crystal; space group; case; method; result
lithium fluoride (LiF); -; under biaxial strain of +1.6% in the (110) plane; DFT-LDA; "strain energy 1.581 meV/atom; ⟨σ∥⟩ (tension positive) 2.841 GPa"
ZnCaP; C2/m; uniaxially strained by +3% along [010]; DFT-LDA; "strain energy 3.838 meV/atom; uniaxial normal stress (compression negative) 2.065 GPa"
2H-stannic sulfide; P-3m1; under biaxial strain of -0.8% in the (10-10) plane; r²SCAN+rVV10; "strain energy 0.903 meV/atom; ⟨σ∥⟩ (tension positive) -0.719 GPa"
NbTaGa2Ba2O10; P-1; under biaxial strain of +1.2% in the (001) plane; PET-OMAD-S (machine-learned potential); "strain energy 1.790 meV/atom; ⟨σ∥⟩ (tension positive) 1.705 GPa"